Calculations on V4Zn5 in No. 139 with r²SCAN+rVV10 (remark: the magnetic order is undecided) yield a net magnetization of 0.00 Bohr magnetons per atom. With HSE06 hybrid DFT, we obtain for LaSnSbO6 in No. 149 a net magnetization of 0.00 Bohr magnetons per atom.